First-principles data

Within PET-MAD-S 1.6 (machine-learned potential), Ca1 Mg1 S2 (P4/mmm) is found to have an alloy formation enthalpy from the Fm-3m parent compounds CaS and MgS of 76.54 meV per atom.